amorphous In-Ga-Zn oxide (In:Ga:Zn = 2:1:3), O atom (bonded to 4 Zn at 1.94 to 1.97 Å), defect-free, quenched sample 1; r2SCAN with semicore states (remark: such values missed their lab check; a learned potential made the glass); quadrupole coupling C_Q of ¹⁷O: -1.68 MHz
amorphous InGaZnO_x (In/Ga/Zn molar ratio 1/1/2), O atom (bonded to 1 In and 2 Ga; 3.52 Å from the defect) at an O vacancy holding one H (charge +1; as H on metal; the missing O was bonded to 1 In, 1 Ga and 2 Zn; nearest metals Zn at 1.9 Å, Zn at 1.9 Å, In at 2.3 Å, Ga at 2.9 Å and Ga at 3.6 Å); LAK on r2SCAN geometries (remark: such values missed their lab check; a learned potential made the glass); quadrupole coupling C_Q of ¹⁷O: 3.64 MHz
amorphous InGaZnO4 of low density (5.24 g/cm³), O atom (bonded to 1 In, 1 Ga and 2 Zn; 3.01 Å from the defect) at interstitial H (charge -1; as a hydroxyl; nearest metals Zn at 2.4 Å, In at 2.6 Å, In at 3.0 Å, Ga at 3.2 Å and Ga at 3.2 Å); r2SCAN (remark: such values missed their lab check; a learned potential made the glass; metals trap two of the electrons, and in HSE06 such forms are almost never as stable as charge +1; includes a lasting rearrangement of the glass; the sign means little, as η is near 1); quadrupole coupling C_Q of ¹⁷O: -2.52 MHz; field-gradient asymmetry η: 0.97
amorphous indium-zinc oxide (2:1 In:Zn), O atom (bonded to 3 In and 1 Zn; 2.82 Å from the defect) at an O vacancy (charge +2; the missing O was bonded to 3 In; nearest metals In at 2.2 Å, In at 2.4 Å, In at 2.6 Å, In at 3.2 Å and Zn at 3.3 Å); r2SCAN (remark: such values missed their lab check; a learned potential made the glass; the sign means little, as η is near 1); quadrupole coupling C_Q of ¹⁷O: -2.64 MHz; field-gradient asymmetry η: 0.94
amorphous In-Ga-Zn oxide (In:Ga:Zn = 2:2:1), O atom (bonded to 3 In and 1 Ga; to 3 In without the defect; 3.23 Å from the defect) at interstitial H (charge +1; as a hydroxyl; nearest metals Ga at 2.4 Å, In at 2.6 Å, In at 2.7 Å, In at 3.0 Å and Ga at 3.3 Å); r2SCAN (remark: such values missed their lab check; a learned potential made the glass; includes a lasting rearrangement of the glass); quadrupole coupling C_Q of ¹⁷O: -2.85 MHz; field-gradient asymmetry η: 0.85
amorphous Ga-Zn oxide (Ga:Zn = 1:1), O atom (bonded to 2 Ga and 1 Zn at 1.84 to 2.02 Å), defect-free, quenched sample 2; r2SCAN (remark: such values missed their lab check; a learned potential made the glass); quadrupole coupling C_Q of ¹⁷O: 5.33 MHz; field-gradient asymmetry η: 0.85
amorphous InGaZnO_x (In/Ga/Zn molar ratio 2/3/1), O atom (bonded to 2 In, 1 Ga and 1 Zn at 2.00 to 2.32 Å), quenched structure 2, no defects; r2SCAN (remark: such values missed their lab check; a learned potential made the glass); quadrupole coupling C_Q of ¹⁷O: -2.93 MHz; field-gradient asymmetry η: 0.24
amorphous InGaZnO_x (In/Ga/Zn molar ratio 1/1/4), O atom (bonded to 1 In and 3 Zn; 2.84 Å from the defect) at an O vacancy holding one H (charge -1; as H on metal; the missing O was bonded to 1 In and 3 Zn; nearest metals Ga at 1.5 Å, In at 1.8 Å, Zn at 2.5 Å, Zn at 2.6 Å and Zn at 3.3 Å); r2SCAN (remark: such values missed their lab check; a learned potential made the glass; metals trap two of the electrons, and in HSE06 such forms are almost never as stable as charge +1); quadrupole coupling C_Q of ¹⁷O: -1.71 MHz; field-gradient asymmetry η: 0.80
amorphous In-Ga-Zn oxide (In:Ga:Zn = 4:1:1), O atom (bonded to 2 In and 2 Ga; 3.67 Å from the defect) at an O vacancy holding one H (charge +1; as H on metal; the missing O was bonded to 3 In and 1 Zn; nearest metals In at 2.0 Å, In at 2.2 Å, Zn at 2.3 Å, In at 2.4 Å and Zn at 3.2 Å); LAK on r2SCAN geometries (remark: such values missed their lab check; a learned potential made the glass); quadrupole coupling C_Q of ¹⁷O: 3.49 MHz
amorphous indium-zinc oxide (1:2 In:Zn), O atom (bonded to 3 In and 1 Zn at 1.97 to 2.40 Å), quenched structure 1, no defects; LAK on r2SCAN geometries (remark: such values missed their lab check; a learned potential made the glass); quadrupole coupling C_Q of ¹⁷O: 2.67 MHz
amorphous indium-zinc oxide (1:5 In:Zn), O atom (bonded to 2 In and 2 Zn at 1.97 to 2.23 Å), quenched structure 1, no defects; HSE06 on r2SCAN geometries (remark: such values missed their lab check; a learned potential made the glass); quadrupole coupling C_Q of ¹⁷O: -1.81 MHz
amorphous In-Ga oxide (In:Ga = 1:2), O atom (bonded to 2 In and 1 Ga; 3.67 Å from the defect) at interstitial H (charge -1; as a hydroxyl; nearest metals Ga at 2.5 Å, In at 2.6 Å, Ga at 2.6 Å, In at 2.8 Å and Ga at 2.9 Å); r2SCAN (remark: such values missed their lab check; a learned potential made the glass; metals trap two of the electrons, and in HSE06 such forms are almost never as stable as charge +1; includes a lasting rearrangement of the glass); quadrupole coupling C_Q of ¹⁷O: 4.76 MHz; field-gradient asymmetry η: 0.55